optPBE-vdW gives a 2D form of monoclinic chromium manganese selenide CrMnSe₄ [P2/m, no. 10] (2 ML) a net magnetization of 0.9 μ_B/atom.
PBEsol predicts that ScHfAg [Pnma] has a bulk modulus of 96 GPa.